gaseous GeCl2Br⁺, cation of: bromodichlorogermyl radical / ωB97M-V//ωB97X-D3(BJ) / ground-state multiplicity 1
one additional H atom incorporated in an amorphous Ni50Zr50 matrix, mean over cells, no tunneling / r2SCAN + harmonic transition-state theory (remark: this method missed its lab check on diffusion barriers; the glass itself settled at a site, which makes this unsure; for H in metallic glasses such barriers are mostly above the measured ones; a learned potential made the glass; may be off by several orders of magnitude) / log₁₀ D (D in m²/s) at 25 °C -18.6 / log₁₀ D (D in m²/s) at 100 °C -16.1 / log₁₀ D (D in m²/s) at 400 °C -11.8
acid dissociation [Ni(C2H7NO)(H2O)4]²⁺ ⇌ [Ni(C2H6NO)(H2O)4]⁺ + H⁺ in water, ligand, in any protonation state: ethanolamine / ωB97M-V/SMD//B3LYP-D4 with no outer waters and a literature proton hydration energy (remark: this method missed its lab check; the method's mean absolute error on like measurements is 4.1 log units) / −log K_a at 25 °C 9.7 / standard reaction free energy ΔG° at 25 °C 55.6 kJ/mol
gas-phase dissociative electron attachment e⁻ + InMe(vinyl) → In(vinyl) + CH3⁻ / CCSD(T)//ωB97X-D3(BJ) (remark: not checked against measurements) / thermochemical reaction threshold ΔE(0 K) 0.95 eV
gas-phase dissociation SiEtF2⁺ → SiEtF + F⁺ / ωB97M-V//ωB97X-D3(BJ) (remark: not checked against measurements) / fragmentation energy at 0 K 15.10 eV
silicon, substitutional tin dopant neighboring hydrogen at an interstitial site (Sn_Si–H_i), net spin 0 μB at charge +1 and 1 μB at charge 0, in a metastable form at charge 0 / DD-r2SCAN (remark: one charge is never the lowest (negative U); such barriers missed their lab check, and real ones can be far lower) / Marcus barrier for electron capture in charge state +1 0.03 eV
underdense amorphous InGaZnO4 of density 5.24 g/cm³, O atom (bonded to 1 Ga and 2 Zn; to 1 Ga and 3 Zn without the defect; 3.20 Å from the defect) at an O vacancy (charge +2; the missing O was bonded to 2 Ga and 1 Zn; nearest metals Ga at 2.2 Å, Zn at 2.3 Å, Ga at 2.6 Å, Zn at 3.0 Å and Ga at 3.3 Å) / HSE06 on r2SCAN geometries (remark: such values missed their lab check; a learned potential made the glass; the structure isn't a minimum in HSE06; includes a lasting rearrangement of the glass) / oxygen-17 quadrupolar coupling C_Q 4.42 MHz
(001)-oriented surface of orthorhombic Pca21 Hf0.5Zr0.5O2, polar axis c, with water at a chemical potential of -1.5 eV from a free molecule's energy at 0 K, lowest termination found, mean of both sides, with H⁺ taken off on the polarization's positive face and H⁺ added on its negative one / r2SCAN+rVV10 (remark: this method missed its lab check) / surface energy 1.63 J/m²
TiI4 on the bare molybdenum (110) surface, coverage 0.89 per nm², intact / rev-vdW-DF2 (remark: partly dissociated, with a bond stretched by over 18%; at best metastable, as a reacted form is lower in r2SCAN+rVV10) / length of the shortest adsorbate-to-surface Ti-Mo bond 2.53 angstrom
the reaction 3 Ir(CH2CHCH2)3(g) + 5/3 Si3H8(g) → Ir3Si5(s) + 9 CH3CHCH2(g) + 13/6 H2(g) / ωB97M-V with measured sublimation enthalpies and rev-vdW-DF2's formation energy of the solid (remark: this method missed its lab check) / ΔH_rxn(298 K) -12.35 eV
slab of hexagonal wurtzite AlN(0001) in contact on both sides with the N-terminated surface of short-circuited MoN(0001) electrodes, 8 cation planes thick, NiAs-type MoN strained to fit the film, abrupt single-domain model / LDA on r2SCAN+rVV10 geometries (remark: the same calculation in r2SCAN+rVV10 missed its lab check; an electrode reconstructed; includes any change in the interface's bonding) / change in electron Schottky barrier height on polarization reversal (P away from minus toward the electrode) -0.69 eV
gaseous CClBr2, name: dibromochloromethyl radical / ωB97X-D3(BJ) / internuclear separation R(C–Cl) 1.695 angstrom / center-to-ligand C-Br separation 1.857 angstrom / θ(Br–C–Br) 118 deg / angle Br-C-Cl 118 deg
reaction Al(CH3CH(CH2)CH3)* + H* → Al* + CH3CH(CH3)CH3* on Al-terminated Al3Ta(110) / optB88-vdW//rev-vdW-DF2 (remark: the same calculation in rev-vdW-DF2 missed its lab check; a lower minimum lies just before the saddle) / reaction barrier referenced to the separately adsorbed reactants 1.34 eV
bare W(110), inhibitor layer of HCOOH (bound by HCOOH → CHO2* + ½ H2), 1.48 nm² cell / RPBE//r2SCAN+rVV10 (remark: r2SCAN+rVV10 missed its lab check on layers' densities and losses) / incremental reaction energy per molecule from 4.7 to 6.1 molecules per nm² -1.48 eV / incremental reaction energy per molecule from 6.1 to 6.7 molecules per nm² -0.58 eV
the reaction cyclo[CCH2CH2CHCHCH2CH2CH]* → cyclo[CCCH2CH2CHCHCH2CH2]* + H* on Ru(0001) / harmonic transition-state theory on RPBE//rev-vdW-DF2 / 200 °C forward rate constant, log10(k/s⁻¹) 13.0 / 300 °C forward rate constant, log10(k/s⁻¹) 13.1 / 400 °C forward rate constant, log10(k/s⁻¹) 13.1 / log10 of the reverse rate constant in s⁻¹ at 300 °C, per site at unit coverages 7.4
gas-phase dissociation Si(iBu)Cl2 → SiCl2 + iBu / r2SCAN-D4//ωB97X-D3(BJ) (remark: not checked against measurements) / BDE(0 K) 2.02 eV
gaseous FeCpMe(CO), name: carbonyl(cyclopentadienyl)(methyl)iron / PBE0-D3(BJ)//ωB97X-D3(BJ) (remark: not checked against measurements) / vertical IP 7.34 eV / VEA 0.69 eV / electron affinity E(optimized neutral) − E(optimized anion) 0.96 eV / E(neutral) − E(anion) at the anion's equilibrium geometry 1.05 eV
YCu4Al8 (space group I4/mmm), r2SCAN structure / HSE06 + Boltzmann transport with a constant relaxation time (remark: the same calculation in r2SCAN missed its lab check on Hall coefficients for a constant mean free path; a component's sign depends on the scattering that is assumed) / ordinary low-field Hall coefficient R_H for B ∥ a at 295 K (negative for electrons) 5.52 ×10⁻¹⁰ m³/C / normal Hall coefficient at 295 K in a weak magnetic field parallel to c (negative for n-type conduction) 0.806 ×10⁻¹⁰ m³/C / direction-averaged ordinary low-field Hall coefficient R_H at 295 K (negative for electrons) 3.95 ×10⁻¹⁰ m³/C
gas-phase dissociation Ta(tBu)Cl4 → TaCl4 + tBu / B2GP-PLYP-D3(BJ)//ωB97X-D3(BJ) (remark: not checked against measurements) / BDE(0 K) 2.09 eV
isolated system of one neutral lithium atom and one neutral selenium atom, lowest electronic state found, positive if the Se end is positive / scalar-relativistic r2SCAN / net electric dipole at a pair distance of 1.4 Å -3.53 D / net electric dipole at a pair distance of 1.5 Å -3.81 D / net electric dipole at a pair distance of 1.6 Å -4.14 D / net electric dipole at a pair distance of 1.8 Å -5.59 D / net electric dipole at a pair distance of 2 Å -6.15 D
alpha-cristobalite SiO2 (101) surface carrying 4.9 × 10¹⁴ single silanols/cm², band of the O-H stretch of OH bonded to Si (one mode per cell) at the reacting site before the step O-SiH3* + H2O → O-SiH2(OH)* + H2 (earlier: SiH3(NiPr2) binds at O-H and loses NiPr2 as HNiPr2), 1.6 nm² cell / DFT (PBEsol) (remark: not checked against measurements; rough, from few k-points) / in-plane IR intensity per cell (x + y) 440 km/mol
polar orthorhombic (Pca21) ZrO2 with Al on 6.25% of the cation sites and compensating vacancies on 1.56% of the O sites, (001) film at +2% biaxial strain, one quasi-random Zr30Al2O63 cell, single domain, axis 1 the long one and 3 along the polarization as counted from fluorite / DFT-LDA (remark: not checked against measurements) / effective d33 of a film clamped by its substrate, along the film normal -5.16 pm/V
HI* → H* + I* on the Si-terminated PtSi(011) surface (b < a < c setting) / rev-vdW-DF2 (remark: not checked against measurements) / reaction energy relative to isolated adsorbed species, without coadsorbate interactions -1.96 eV
diamond-cubic Ge (space group Fd-3m), S on Ge's site / DFT (r2SCAN) / number of unpaired spins in charge state +2 0.0 / number of unpaired spins in charge state +1 1 / number of unpaired spins in charge state 0 0.0 / local magnetic moment on the S atom in charge state +1, within its PAW sphere 0.10 μ_B
[MoO2(C2H2O4)(C2O4)(OH)]⁻(aq), distorted octahedral, singlet, ligand bound by 3 carboxyl O, protonated at carboxyl O ×2; ligand, in any protonation state: oxalate / B3LYP-D4/C-PCM with no outer waters / highest harmonic frequency 3739 1/cm
reaction cyclo[C(CH2CH3)(Si)CHCHCHCH]* → (EtCp)* + Si* on Si-terminated NiSi2(111) / r2SCAN+rVV10//rev-vdW-DF2 (remark: the same calculation in rev-vdW-DF2 missed its lab check) / E_TS − E_IS, with the adsorbed reactant as initial state 1.02 eV
dissociation of cyclo[CH2CH2CHCHCH]* into CpH* and H* on the Rh(111) surface / RPBE//rev-vdW-DF2 (remark: the saddle is mainly another motion than the bond's breaking) / E_TS − E_IS, with the adsorbed reactant as initial state 0.37 eV
LaRu4B4 (space group P42/n) / DFT (r2SCAN) / cell parameter a 7.562 angstrom / c lattice constant 3.990 angstrom; vs experiment: a = 7.541, c = 4.012 Å (NdCo4B4 type)
β-Si3N4(0001) functionalized with NH2 at 6.0/nm² and NH at 6.0/nm², band of the N-H stretch of weakly hydrogen-bonded NH bonded to two Si (one mode per cell) at the reacting site after the step N-H* + SiH3(NiPr2) → N-SiH3* + HNiPr2, 1.5 nm² cell / rev-vdW-DF2 (remark: such values missed their lab check in r2SCAN+rVV10; the product may have lower forms) / harmonic frequency 3327 1/cm
hydroxylated β-Ga2O3(010), with 5.8 terminal OH and 5.8 bridging OH per nm², reaction O-H* + AlMe2(OiPr) → O-AlMe(OiPr)* + CH4 (first ligand exchange), 1.37 nm² cell / transition-state theory on rev-vdW-DF2//r2SCAN+rVV10 (remark: r2SCAN+rVV10 missed its lab check on barriers) / log10(k/s⁻¹) from the adsorbed state at 100 °C 4.4 / log10(k/s⁻¹) from the adsorbed state at 200 °C 6.0 / log10(k/s⁻¹) from the adsorbed state at 300 °C 7.0 / log10(k/s⁻¹) from the adsorbed state at 400 °C 7.7
rhombohedral barium titanate, substitutional arsenic on the oxygen site (AsO) / hybrid DFT (HSE06) / minimum As–Ti interatomic distance in charge state 0 2.35 angstrom / displacement of As from the lattice site in charge state 0 0.10 angstrom / minimum As–Ti interatomic distance in charge state -1 2.29 angstrom / displacement of As from the lattice site in charge state -1 0.08 angstrom
aqueous cleavage of the Si-H bond of Si(SiH3)3-H (a cluster model of silicon) by acid hydrolysis with H3O⁺, 3 further explicit waters, etchant at 1 mol/L, direct path with no adduct / LC-ωPBE-D3(BJ)/SMD//B3LYP-D4 (remark: this method missed its lab check; the change with temperature is unreliable; probably too high, as the hydronium must stay beside the bond) / log₁₀(k_TST/s⁻¹) per bond (80 °C, [etchant] = 1 M) -8.7 / log₁₀(k_TST/s⁻¹) per bond (160 °C, [etchant] = 1 M) -6.3